Computed values

* GaSc2AlO6 (R3): MACE-MPA-0 (machine-learned potential) C44 83.15 GPa, frequency of the highest optical mode at Γ in the computed cell 654.9 cm-1, mixing enthalpy with respect to R3 GaAl₃O₆ and R3 GaSc₃O₆ 16.19 meV atom⁻¹, VRH Poisson's ratio 0.286, longitudinal sound speed in the polycrystalline material 8.075 km s⁻¹, S-wave velocity of the polycrystalline material 4.423 km s⁻¹
* Al₃NiPt (P3m1): SevenNet-l3i5 (machine-learned potential) C44 42.92 GPa, VRH Poisson's ratio 0.355, longitudinal sound speed in the polycrystalline material 5.426 km s⁻¹, S-wave velocity of the polycrystalline material 2.572 km s⁻¹, Debye temperature from elastic constants 349.1 K
* ordered InGaSb₀.₅As₀.₅Bi (R3m): PET-OMAD-S (machine-learned potential) C44 16.71 GPa, frequency of the highest optical mode at Γ in the computed cell 225.5 cm-1, mixing enthalpy with respect to R3m InGaSbBi and R3m InGaAsBi 5.379 meV atom⁻¹
* BInP₂ (R3m): PET-OMat-S (machine-learned potential) C44 46.35 GPa
* AlBiO₆Sc₂ (R3): MACE-MPA-0 (machine-learned potential) C44 66.74 GPa, frequency of the highest optical mode at Γ in the computed cell 644.4 cm-1, mixing enthalpy with respect to R3 Sc₃BiO₆ and R3 Al₃BiO₆ -12.62 meV atom⁻¹, VRH Poisson's ratio 0.288, longitudinal sound speed in the polycrystalline material 6.341 km s⁻¹, S-wave velocity of the polycrystalline material 3.460 km s⁻¹
* CoFeNi (I4mm): SevenNet-0 (machine-learned potential) (remark: doubtful: it relaxed to a cell whose proportions differ from the given one's by over 8%) C44 65.30 GPa
* Cd₂HgSe₃ (P3m1): Stillinger-Weber (force field) C44 23.79 GPa, VRH Poisson's ratio 0.286, longitudinal sound speed in the polycrystalline material 3.659 km s⁻¹, S-wave velocity of the polycrystalline material 2.005 km s⁻¹, Debye temperature from elastic constants 219.6 K
* ordered InP₀.₂As₀.₈ (I-4m2): PBEsol C44 36.45 GPa, VRH Poisson's ratio 0.295, Vickers hardness HV from an empirical formula 4.135 GPa, longitudinal sound speed in the polycrystalline material 4.164 km s⁻¹, S-wave velocity of the polycrystalline material 2.245 km s⁻¹, Debye temperature from elastic constants 246.7 K
* ScAlO3 (R3c): SevenNet-l3i5 (machine-learned potential) C44 95.64 GPa, frequency of the highest optical mode at Γ in the computed cell 682.6 cm-1, VRH Poisson's ratio 0.279, longitudinal sound speed in the polycrystalline material 8.885 km s⁻¹, S-wave velocity of the polycrystalline material 4.920 km s⁻¹, Debye temperature from elastic constants 756.3 K [experiment: ScAlO3 (perovskite, Pnma): longitudinal speed of sound 10.08 km/s (isotropic aggregate), transverse speed of sound 5.72 km/s (isotropic aggregate value)]
* Ag₃Co₃Fe₂ (P4mm): PET-OMat-S (machine-learned potential) C44 63.91 GPa
* BrCl₄Na₄Tl (R-3m): PET-OMAD-S (machine-learned potential) C44 16.78 GPa, VRH Poisson's ratio 0.264, longitudinal sound speed in the polycrystalline material 3.368 km s⁻¹, S-wave velocity of the polycrystalline material 1.906 km s⁻¹, Debye temperature from elastic constants 216.9 K
* CoPtNi (P3m1): SevenNet-l3i5 (machine-learned potential) C44 62.63 GPa, VRH Poisson's ratio 0.335, longitudinal sound speed in the polycrystalline material 4.397 km s⁻¹, S-wave velocity of the polycrystalline material 2.193 km s⁻¹, Debye temperature from elastic constants 311.2 K